{"formula": "amorphous carbon-doped silicon oxide (SiCOH) with a methyl/Si molar ratio of one third (represented by Si30C10O55H30)", "case": "reaction Si-CH3 + H2S → Si-SH + CH4 of one molecule with one Si-CH3 bond, attack on Si bonded to 3 O and 1 C, cleaving one typical 1.84 Å bond to C that carries 3 H and 1 Si, at 110°, 111° and 111° to that bond", "xc": "r2SCAN on r2SCAN+rVV10 geometries", "remark": "not checked against measurements; the glass is a bond-switching model", "energy of the pre-reaction complex relative to the gas-phase molecule and the bare glass [eV]": -0.11}